compound  symmetry  system  method  result
Co5NbRuW  Pmm2, #25  -  TM  density of states within about 0.4 eV of the Fermi level 0.861 states/eV per atom
CoY2Zn  P4/mmm, #123  neutral missing zinc atom (v(Zn)), 32-atom supercell  DFT (PBEsol)  density of states within about 0.4 eV of the Fermi level 0.777 states/eV per atom; spin polarisation near the Fermi level -5.90 %; net spin moment of the cell 3.91 μB; largest spin moment on one atom 0.805 μB
MoNbS8Ta2  Pmm2, #25  tellurium at the sulfur position (Te(S)) (next to 2 Mo and 1 Ta), 1 of 16 replaced  rVV10  density of states within about 0.4 eV of the Fermi level 0.594 states/eV per atom
O9RuSr3Ti2  P-3m1, #164  barium at the strontium position (Ba(Sr)) (site 2 of 2), 1 of 6 replaced  optB88-vdW  density of states within about 0.4 eV of the Fermi level 0.227 states/eV per atom; spin polarisation near the Fermi level -36.89 %; net spin moment of the cell 3.999 μB; largest spin moment on one atom 1.298 μB